Calculated properties

Al4PAs2Sb (space group No. 156) by r2SCAN+D3(BJ) (remark: doubtful) → electron effective mass m* 0.34 m₀